We ran HSE06+D3 on CsYCdSe3 [Cmcm] and found that its enthalpy of formation is -1.59 eV per atom.
When Zr2Ag [I4/mmm] is calculated with HSE06 hybrid DFT, the enthalpy of formation is -0.11 eV per atom.
Experiment gives Be4B (P4/nmm) a formation enthalpy of -18.8 kcal/mol (298 K). We ran DFT (PBE) on Be4B [P4/nmm] and found that its enthalpy of formation is -0.02 eV per atom.
Measurements on NaFeO2 (Pna21) find a formation enthalpy of -698.3 kJ/mol (orthorhombic, 298 K). We ran r2SCAN meta-GGA on NaFeO2 [Pna21] and found that its enthalpy of formation is -1.81 eV per atom.
When InCl3 (C2/m) is measured, the formation enthalpy is -537 kJ/mol, or -1.39 eV/atom (298 K). When indium(III) chloride (InCl3) [C2/m] is calculated with BLYP (remark: it relaxed far from the starting structure), the enthalpy of formation is -1.12 eV per atom.
When Fe2TiO4 (ulvospinel, Fd-3m) is measured, the formation enthalpy is -1497.4 kJ/mol (298.15 K). When inverse spinel iron orthotitanate [Imma] is calculated with r2SCAN meta-GGA, the enthalpy of formation is -2.17 eV per atom.
When half-Heusler LaPdBi is calculated with r2SCAN, corrected for spin-orbit coupling, the enthalpy of formation is -1.07 eV per atom.
We ran vdW-DF3-opt2 on matlockite-type strontium fluorochloride [P4/nmm] and found that its enthalpy of formation is -3.50 eV per atom.